[DFT (r2SCAN)] tetragonal intermetallic RuZn5 (space group I4): average volume per atom = 14.6 A^3/atom
[hybrid DFT (HSE06)] triclinic Hg5S4O14 (space group P-1): theoretical bandgap energy = 3.46 eV
[DFT (r2SCAN)] hexagonal lanthanum iridium silicide La2IrSi3 (space group P6/mmm): electrical resistivity at 300 K = 40.4 μΩ cm
[hybrid DFT (HSE06)] rhombohedral lanthanum copper bismuth antimonide La3Cu3BiSb3 (space group R3c): theoretical bandgap energy = 0.53 eV
[r2SCAN+rVV10] orthorhombic cesium lanthanum silver telluride CsLa2Ag3Te5 (space group Cmcm), (001) surface: surface energy = 0.42 J m⁻²
[r2SCAN+U] rhombohedral scandium aluminum molybdenum oxide ScAl2MoO6 (space group R-3m): total magnetic moment per atom = 0.00 μB/atom
[DFT (r2SCAN)] hexagonal intermetallic Tb3Al (space group P63/mmc): mass density = 7.82 g cm⁻³, electronic density of states at the Fermi level N(EF) = 0.93 per eV per atom
[Boltzmann equation in PET-MAD, on a structure that the potential relaxed and DFT didn't] triclinic lead titanium oxide Pb7TiO16 (space group P-1), temperature: 300: τ_4ph⁻¹/τ_tot⁻¹ for heat-carrying phonons at T = 300 K (machine-learned potential, Boltzmann equation) = 5.3 %, MFP below which phonons contribute 50% of κ_lat at 300 K (ML potential, BTE) = 44.6 nm, lattice thermal conductivity along the a axis at 300 K from the Boltzmann transport equation with a machine learning interatomic potential = 4.34 W m⁻¹ K⁻¹, κL along b at 300 K (BTE, MLIP) = 3.61 W m⁻¹ K⁻¹, c-axis phonon thermal conductivity κph at T = 300 K (Boltzmann transport equation, MLFF) = 4.54 W m⁻¹ K⁻¹
[r2SCAN+rVV10] rhombohedral Li7MgCu4Ge3Si (space group R3m), (01-12) surface: surface energy = 1.11 J m⁻²
[r2SCAN+rVV10] orthorhombic Zn2AsI (space group Pna21), (110) surface: ionization potential = 5.57 eV
[DFT (r2SCAN)] tetragonal calcium silver aluminum silicide CaAg4Al8Si (space group P4mm): mass density = 4.50 g cm⁻³, decomposition energy (negative if stable) = 21 meV atom⁻¹, energy of cohesion = 3.48 eV atom⁻¹, electronic density of states at the Fermi level N(EF) = 0.27 per eV per atom
[DFT (r2SCAN)] orthorhombic Ga (space group Cmmm): theoretical bandgap energy = 0.00 eV [lab value: Ga (Cmce): band gap = 0 eV (a metal, no gap)]
[DFT (r2SCAN)] orthorhombic palladium telluride PdTe2 (space group Pnnm): mass density = 7.74 g cm⁻³, decomposition energy (negative if stable) = 53 meV atom⁻¹, energy of cohesion = 3.16 eV atom⁻¹, electronic density of states at the Fermi level N(EF) = 0.50 per eV per atom [lab value: PdTe2 (CdI2 type, P-3m1): density = 8.29 g/cm³ (polycrystal)]
[DFT (r2SCAN)] triclinic lanthanum scandium oxide La17Sc15O48 (space group P-1): average volume per atom = 13.6 A^3/atom
[AMSET without the carriers' screening of phonons (r2SCAN's bands fitted to HSE06's, with spin-orbit coupling)] hexagonal rubidium tin antimonide RbSnSb (space group P63mc), temperature: 600, bands: hse06, carriers: electrons, doping: 19: AMSET thermopower at n = 10¹⁹ cm⁻³ and T = 600 K = -191 μV/K
[r2SCAN+rVV10] monoclinic ordered ZnSnAs1.5P0.5 (space group C2), (101) surface: surface energy = 0.87 J m⁻²